Relaxed structures from a DFT study of In on Al's site at the Al core of the 90° Shockley partial in AlAs (F-43m)

They can include metastable forms and reference structures, such as a clean host or a free molecule. Learned potentials proposed many of the starting structures, and made any amorphous part.

The defect in the dipole's cell (Al287As288In), relaxed in r2SCAN:
576
Lattice="19.6482 -19.728 0.0167 22.0094 19.728 -0.0284 0 0 16.0645" pbc="T T T"
Al 22.731 -16.023 0.012
As 15.68 -13.557 0.011
As 22.631 -13.561 0.008
Al 18.008 -12.733 0.011
As 10.99 -10.264 0.024
As 17.978 -10.269 0.009
Al 20.302 -9.45 0.007
As 20.341 -6.987 0.007
As 27.228 -7 0.003
Al 22.66 -6.16 0.004
Al 29.537 -6.218 0.023
Al 8.603 -6.141 0.022
Al 15.719 -6.149 0.001
As 36.276 -3.798 -0.006
As 8.501 -3.692 0.022
As 15.856 -3.693 -0.002
As 22.795 -3.695 0.001
As 29.604 -3.749 0.019
Al 3.815 -2.862 0.009
Al 18.217 -2.869 0.002
As 18.594 -0.427 -0.004
Al 1.099 0.417 0.013
Al 7.905 0.4 0.015
As 35.473 2.833 0.011
As 21.201 2.877 -0.004
Al 23.528 3.716 -0.005
Al 37.799 3.71 -0.014
Al 16.697 3.764 -0.001
As 30.653 6.119 0.04
As 16.759 6.205 0.008
As 23.637 6.173 0.001
Al 19.055 7.005 0.001
Al 25.965 6.989 0.007
Al 32.99 6.976 0.006
As 12.154 9.422 -0.01
As 19.069 9.456 0.008
As 25.998 9.451 0.002
Al 14.455 10.214 0.029
Al 21.368 10.284 -0.002
Al 28.324 10.276 0.013
As 21.324 12.744 -0.006
As 28.291 12.737 -0.004
Al 16.719 13.48 -0.001
Al 23.631 13.569 -0.01
As 23.512 16.028 -0.023
Al 18.883 16.828 -0.022
As 3.436 -0.416 0.068
Al 30.637 3.637 0.101
As 14.429 12.662 0.075
Al 31.92 -3.021 0.231
Al 14.119 0.619 0.195
As 32.476 -0.612 0.744
In 11.717 0.549 1.287
As 34.778 -0.618 1.752
As 12.251 -3.571 1.858
As 28.854 -0.473 1.944
Al 24.38 0.43 1.935
As 10.947 3.011 1.938
As 16.976 -16.843 2.014
Al 19.291 -16.014 2.018
As 19.174 -13.557 2.016
As 26.064 -13.525 1.991
Al 14.48 -12.759 2.021
Al 21.486 -12.736 2.014
As 14.477 -10.278 2.016
As 21.451 -10.277 2.012
As 28.335 -10.274 1.998
Al 30.651 -9.526 2.011
Al 9.83 -9.399 2.038
Al 16.814 -9.447 2.018
Al 23.758 -9.448 2.012
As 30.642 -7.09 2.017
As 16.857 -6.978 2.022
As 23.789 -6.99 2.01
As 9.842 -6.909 2.027
Al 19.195 -6.16 2.016
Al 26.098 -6.185 2.008
Al 12.192 -6.057 1.956
As 5.029 -3.67 2.027
As 19.335 -3.696 2.02
As 26.197 -3.721 2.002
Al 35.149 -3.05 2.019
Al 21.674 -2.859 2.005
Al 28.503 -2.933 2.018
Al 14.7 -2.82 1.986
As 22.033 -0.409 1.987
Al 17.564 0.409 2.039
Al 39.319 0.433 1.969
As 4.226 2.869 1.998
As 17.771 2.871 2.009
As 24.699 2.88 1.993
Al 34.198 3.589 2.022
Al 20.073 3.706 2.01
Al 27.064 3.684 2.004
Al 6.489 3.754 1.962
Al 13.228 3.806 1.98
As 34.15 6.085 2.004
As 13.302 6.24 2.006
As 20.18 6.165 2.011
As 27.143 6.152 2.01
Al 8.712 7.013 1.958
Al 15.608 6.992 2.017
Al 22.488 7.001 2.01
As 15.614 9.436 2.034
As 29.516 9.449 2.023
As 22.522 9.463 2.009
Al 17.909 10.254 2.017
Al 24.839 10.291 2.009
As 17.868 12.708 2.018
As 24.809 12.755 2.002
Al 20.157 13.548 2.003
Al 27.131 13.594 2.006
As 20.037 16.007 1.988
Al 22.325 16.85 1.983
As 21.986 19.304 1.984
Al 32.932 -6.311 2.125
Al 7.358 -2.796 2.063
As 15.29 -0.425 2.075
Al 4.647 0.422 2.05
Al 29.488 6.965 2.052
As 7.031 -0.344 2.171
As 31.767 2.784 2.156
As 32.891 -3.873 2.267
Al 31.082 0.414 2.479
As 11.823 -0.433 3.784
As 38.112 -0.424 3.918
Al 27.707 0.418 3.899
Al 35.737 0.418 3.888
As 20.441 -16.851 4.023
Al 22.745 -16.024 4.026
As 15.678 -13.565 4.023
As 22.629 -13.568 4.021
Al 18.006 -12.739 4.022
Al 24.928 -12.743 4.015
As 10.993 -10.275 4.038
As 17.981 -10.277 4.021
As 24.884 -10.29 4.016
Al 20.303 -9.455 4.019
Al 27.187 -9.494 4.01
Al 13.318 -9.4 4.016
As 27.184 -7.054 4.016
As 20.344 -6.994 4.018
As 13.338 -6.911 3.996
Al 29.5 -6.341 4.025
Al 22.66 -6.162 4.015
Al 15.698 -6.122 4.028
Al 8.684 -6.01 4.038
As 29.492 -3.92 4.009
As 36.283 -3.774 4.05
As 15.804 -3.655 4.036
As 22.789 -3.702 4.011
As 8.713 -3.496 4.044
Al 3.792 -2.872 4.025
Al 18.189 -2.852 4.024
Al 25.106 -2.877 4.006
Al 11.205 -2.787 3.952
As 3.443 -0.42 4.012
As 25.407 -0.421 3.977
Al 1.123 0.423 3.996
Al 20.933 0.423 4.029
As 28.216 2.842 4.034
As 14.321 2.861 3.967
As 21.215 2.877 4.013
As 35.451 2.86 4.01
As 7.56 3.015 3.999
Al 16.62 3.684 4.008
Al 23.542 3.713 4.005
Al 37.795 3.702 3.987
Al 9.853 3.809 3.971
As 16.722 6.145 4.022
As 23.652 6.177 4.012
As 9.851 6.251 3.97
Al 12.155 7.017 4.009
Al 19.025 6.971 4.017
Al 25.98 7.004 4.015
Al 32.992 6.963 4.02
As 19.054 9.429 4.02
As 12.149 9.454 4.019
As 26.023 9.475 4.014
Al 14.463 10.207 4.049
Al 21.354 10.269 4.017
Al 28.354 10.322 4.023
As 21.314 12.729 4.011
As 28.359 12.807 4.009
Al 16.721 13.497 4.034
Al 23.62 13.559 4.007
As 23.496 16.017 3.994
Al 18.879 16.85 3.986
As 18.596 -0.411 4.084
Al 14.107 0.386 4.059
As 30.65 6.111 4.084
As 14.447 12.643 4.092
Al 30.624 3.63 4.151
Al 31.703 -3.046 4.27
Al 8.057 0.617 4.266
As 31.191 -0.626 4.803
Al 10.363 0.603 5.41
As 28.879 -0.619 5.781
As 34.805 -0.482 5.928
Al 39.299 0.421 5.935
As 10.975 2.942 5.945
As 16.956 -16.853 6.024
Al 19.278 -16.025 6.029
As 19.165 -13.565 6.032
As 26.06 -13.523 6.039
Al 14.514 -12.721 6.031
Al 21.479 -12.745 6.03
As 14.493 -10.252 6.02
As 21.443 -10.285 6.029
As 28.335 -10.268 6.023
Al 23.75 -9.459 6.022
Al 30.646 -9.504 6.046
Al 9.83 -9.403 6.045
Al 16.827 -9.439 6.027
As 16.87 -6.977 6.021
As 23.774 -7.004 6.025
As 9.841 -6.913 6.042
Al 19.205 -6.16 6.025
Al 26.083 -6.215 6.026
Al 12.194 -6.074 6.033
As 26.159 -3.762 6.023
As 5.006 -3.7 6.025
As 19.343 -3.702 6.02
As 12.256 -3.594 6.04
Al 28.467 -3.04 6.006
Al 21.68 -2.864 6.021
Al 35.124 -2.947 6.039
Al 7.32 -2.808 6.032
As 22.049 -0.418 6.029
Al 24.363 0.442 6.005
As 4.213 2.875 6.025
As 17.749 2.866 6.02
As 24.684 2.89 6.02
Al 13.264 3.725 5.984
Al 20.063 3.695 6.016
Al 27.035 3.708 6.02
Al 6.486 3.755 6.032
As 13.289 6.179 6.003
As 20.174 6.157 6.024
As 27.135 6.17 6.03
As 34.197 6.162 6.027
Al 8.711 7.016 5.989
Al 15.592 6.969 6.031
Al 22.485 6.991 6.019
As 22.519 9.452 6.022
As 29.511 9.465 6.038
Al 17.907 10.235 6.029
Al 24.836 10.278 6.021
As 17.875 12.687 6.03
As 24.8 12.74 6.013
Al 20.157 13.552 6.016
Al 27.12 13.573 6.012
As 20.036 16.015 5.998
Al 22.326 16.857 5.999
As 22.001 19.315 5.97
As 30.64 -7.065 6.055
Al 32.941 -6.302 6.112
Al 14.666 -2.796 6.066
As 6.75 -0.408 6.093
Al 4.475 0.414 6.058
Al 17.398 0.418 6.078
Al 34.275 3.699 6.053
Al 29.476 6.987 6.067
As 15.608 9.417 6.053
As 32.908 -3.86 6.198
As 15.022 -0.352 6.194
As 31.944 2.835 6.175
Al 32.594 0.456 6.49
As 10.208 -0.409 7.701
Al 10.836 -2.788 7.942
Al 27.948 0.423 7.916
Al 35.961 0.398 7.888
As 20.428 -16.854 8.04
Al 22.729 -16.023 8.043
As 15.68 -13.558 8.043
As 22.63 -13.561 8.039
Al 18.007 -12.733 8.042
Al 24.919 -12.698 8.031
As 17.979 -10.27 8.039
As 24.895 -10.248 8.033
Al 20.302 -9.45 8.038
Al 27.205 -9.453 8.03
Al 13.328 -9.432 8.036
As 13.373 -6.963 8.016
As 20.342 -6.987 8.038
As 27.227 -6.998 8.037
Al 22.661 -6.16 8.035
Al 15.721 -6.15 8.034
As 36.275 -3.799 8.026
As 15.857 -3.694 8.029
As 22.796 -3.696 8.032
Al 3.812 -2.863 8.043
Al 18.216 -2.87 8.034
Al 25.117 -2.863 8.024
As 18.6 -0.429 8.03
As 25.568 -0.417 7.953
As 38.261 -0.435 7.973
Al 1.095 0.417 8.042
Al 20.913 0.425 8.016
As 35.473 2.832 8.043
As 7.625 2.88 8.012
As 21.201 2.877 8.028
As 28.247 2.863 8.006
As 14.406 3.016 8.016
Al 23.529 3.717 8.027
Al 37.799 3.709 8.018
Al 9.881 3.767 7.96
Al 16.69 3.757 8.031
As 9.851 6.212 7.987
As 16.755 6.199 8.04
As 23.638 6.174 8.033
Al 12.158 6.98 8.012
Al 19.051 7.002 8.034
Al 25.967 6.991 8.039
Al 32.99 6.975 8.038
As 12.153 9.421 8.023
As 19.067 9.454 8.04
As 26.001 9.454 8.035
Al 21.367 10.283 8.03
Al 28.328 10.282 8.046
As 21.322 12.743 8.026
As 28.299 12.746 8.029
Al 16.718 13.48 8.031
Al 23.63 13.568 8.022
As 23.51 16.027 8.009
Al 18.882 16.828 8.01
As 10.99 -10.266 8.057
Al 29.537 -6.218 8.056
Al 8.611 -6.125 8.052
As 8.516 -3.669 8.053
As 29.604 -3.749 8.052
As 3.429 -0.417 8.096
Al 7.917 0.403 8.069
Al 30.637 3.637 8.133
As 30.653 6.119 8.073
Al 14.455 10.214 8.062
As 14.428 12.661 8.108
Al 31.92 -3.021 8.264
Al 13.984 0.614 8.275
As 32.476 -0.612 8.777
Al 11.657 0.604 9.385
As 34.778 -0.618 9.784
As 12.262 -3.58 9.893
As 16.974 -16.843 10.045
Al 19.288 -16.014 10.049
As 19.172 -13.557 10.048
As 26.061 -13.521 10.022
Al 21.484 -12.735 10.046
As 14.479 -10.283 10.049
As 21.45 -10.276 10.044
As 28.335 -10.276 10.031
Al 16.815 -9.45 10.05
Al 30.65 -9.527 10.043
Al 23.757 -9.448 10.044
As 30.641 -7.091 10.049
As 23.788 -6.99 10.042
Al 19.197 -6.162 10.048
Al 26.096 -6.182 10.04
Al 12.195 -6.063 9.987
As 26.197 -3.719 10.034
Al 21.676 -2.86 10.037
Al 14.705 -2.817 10.017
As 28.854 -0.473 9.976
As 22.039 -0.41 10.017
Al 24.384 0.43 9.967
Al 39.316 0.432 10
As 4.221 2.871 10.03
As 10.969 2.929 9.959
As 17.772 2.87 10.039
As 24.7 2.88 10.025
Al 20.074 3.706 10.041
Al 27.064 3.685 10.036
Al 6.483 3.76 9.992
Al 13.234 3.794 10.002
As 34.15 6.084 10.037
As 13.295 6.23 10.039
As 20.18 6.165 10.043
As 27.144 6.153 10.042
Al 8.712 7.01 9.993
Al 15.603 6.985 10.048
Al 22.488 7.001 10.042
As 22.522 9.462 10.041
Al 17.906 10.251 10.049
Al 24.839 10.291 10.041
As 17.866 12.705 10.05
As 24.809 12.755 10.034
Al 20.155 13.546 10.035
Al 27.131 13.595 10.039
As 20.035 16.005 10.02
Al 22.322 16.849 10.016
As 21.981 19.303 10.013
Al 14.481 -12.763 10.054
Al 9.83 -9.397 10.069
As 16.86 -6.981 10.053
As 9.843 -6.905 10.058
As 5.027 -3.67 10.06
As 19.338 -3.699 10.05
Al 35.149 -3.05 10.051
Al 28.503 -2.933 10.051
Al 7.354 -2.791 10.094
As 15.281 -0.422 10.088
Al 4.627 0.424 10.081
Al 17.555 0.409 10.062
Al 34.198 3.588 10.054
Al 29.489 6.966 10.084
As 15.611 9.43 10.066
As 29.516 9.451 10.055
Al 32.932 -6.311 10.157
As 7 -0.345 10.2
As 31.767 2.784 10.188
As 32.89 -3.873 10.299
Al 31.082 0.413 10.512
As 11.811 -0.394 11.692
Al 27.707 0.418 11.932
Al 35.737 0.417 11.921
Al 24.925 -12.742 12.047
As 24.882 -10.289 12.049
Al 27.185 -9.492 12.04
Al 13.319 -9.404 12.047
As 27.183 -7.052 12.048
As 13.341 -6.916 12.025
Al 22.66 -6.162 12.048
As 29.492 -3.92 12.042
As 22.79 -3.702 12.044
Al 25.106 -2.876 12.039
Al 11.205 -2.762 11.961
As 3.426 -0.423 12.041
As 25.408 -0.42 12.01
As 38.113 -0.424 11.951
Al 1.112 0.422 12.027
As 14.327 2.867 11.997
As 21.217 2.877 12.044
As 35.451 2.86 12.042
As 7.556 3.024 12.026
Al 16.626 3.687 12.038
Al 23.543 3.713 12.036
Al 37.795 3.701 12.02
Al 9.864 3.78 11.989
As 9.856 6.228 11.994
As 23.653 6.177 12.044
Al 12.153 7.012 12.042
Al 19.025 6.971 12.049
Al 25.981 7.005 12.047
As 26.025 9.476 12.046
Al 21.354 10.268 12.048
As 21.313 12.728 12.043
As 28.361 12.81 12.041
Al 23.619 13.558 12.039
As 23.494 16.015 12.026
Al 18.879 16.849 12.019
As 20.437 -16.851 12.055
Al 22.739 -16.022 12.057
As 15.678 -13.567 12.057
As 22.626 -13.566 12.053
Al 18.006 -12.74 12.055
As 10.993 -10.275 12.068
As 17.981 -10.278 12.054
Al 20.303 -9.456 12.053
As 20.345 -6.995 12.051
Al 29.499 -6.341 12.057
Al 15.701 -6.127 12.057
Al 8.685 -6.003 12.069
As 36.282 -3.775 12.082
As 15.81 -3.661 12.063
As 8.715 -3.486 12.074
Al 3.789 -2.873 12.058
Al 18.193 -2.854 12.054
As 18.602 -0.414 12.1
Al 14.101 0.397 12.055
Al 20.937 0.423 12.055
As 28.217 2.842 12.066
As 16.723 6.146 12.054
As 30.65 6.111 12.115
Al 32.992 6.963 12.052
As 19.053 9.428 12.052
As 12.148 9.45 12.051
Al 14.462 10.204 12.081
Al 28.355 10.324 12.055
As 14.446 12.641 12.124
Al 16.72 13.495 12.066
Al 30.624 3.63 12.183
Al 31.703 -3.046 12.302
Al 8.026 0.622 12.275
As 31.192 -0.626 12.836
Al 10.352 0.602 13.356
As 28.879 -0.619 13.814
As 28.335 -10.27 14.049
As 12.259 -3.584 14.05
Al 28.467 -3.039 14.039
As 34.807 -0.482 13.961
Al 24.362 0.442 14.038
Al 39.299 0.421 13.97
As 10.975 2.924 13.977
Al 13.26 3.721 14.01
Al 20.066 3.696 14.048
As 13.289 6.175 14.036
Al 8.711 7.013 14.008
As 24.8 12.74 14.045
Al 20.157 13.551 14.049
Al 27.119 13.574 14.043
As 20.036 16.015 14.03
Al 22.326 16.856 14.032
As 22 19.315 14.006
As 16.956 -16.853 14.058
Al 19.278 -16.025 14.063
As 19.165 -13.565 14.066
As 26.059 -13.522 14.069
Al 14.514 -12.721 14.065
Al 21.479 -12.745 14.064
As 14.493 -10.252 14.054
As 21.443 -10.285 14.063
Al 23.75 -9.459 14.055
Al 30.646 -9.505 14.077
Al 9.831 -9.402 14.075
Al 16.828 -9.439 14.06
As 30.64 -7.065 14.086
As 16.87 -6.978 14.055
As 23.774 -7.004 14.059
As 9.842 -6.911 14.073
Al 32.941 -6.302 14.144
Al 19.205 -6.16 14.058
Al 26.083 -6.214 14.058
Al 12.194 -6.069 14.053
As 26.159 -3.761 14.055
As 5.008 -3.699 14.056
As 19.344 -3.702 14.053
Al 21.681 -2.864 14.054
Al 35.125 -2.947 14.071
Al 7.323 -2.8 14.065
Al 14.674 -2.81 14.092
As 6.728 -0.403 14.11
As 22.047 -0.417 14.06
Al 4.459 0.416 14.083
Al 17.417 0.418 14.091
As 4.21 2.878 14.054
As 17.752 2.868 14.051
As 24.684 2.89 14.053
Al 27.035 3.708 14.052
Al 34.275 3.699 14.085
Al 6.483 3.756 14.061
As 20.175 6.158 14.055
As 27.135 6.17 14.062
As 34.197 6.163 14.059
Al 15.592 6.968 14.063
Al 22.487 6.991 14.051
Al 29.477 6.987 14.099
As 15.607 9.416 14.086
As 22.519 9.452 14.054
As 29.511 9.465 14.069
Al 17.906 10.235 14.061
Al 24.836 10.278 14.053
As 17.875 12.686 14.062
As 32.908 -3.861 14.23
As 15.043 -0.366 14.177
As 31.944 2.835 14.207
Al 32.595 0.456 14.522
As 10.124 -0.497 15.572
Al 10.82 -2.822 15.949
Al 27.946 0.422 15.949
Al 35.961 0.399 15.921
As 13.368 -6.954 16.045
As 25.566 -0.416 15.986
As 38.262 -0.435 16.008
Al 20.91 0.425 16.048
As 7.623 2.878 16.039
As 28.246 2.862 16.038
Al 9.872 3.781 15.983
As 9.847 6.223 16.008
Al 12.158 6.981 16.044
As 20.431 -16.854 16.073
Al 24.921 -12.7 16.064
As 24.896 -10.25 16.065
Al 27.207 -9.456 16.059
Al 13.326 -9.426 16.067
Al 25.117 -2.863 16.057
As 14.41 3.032 16.05
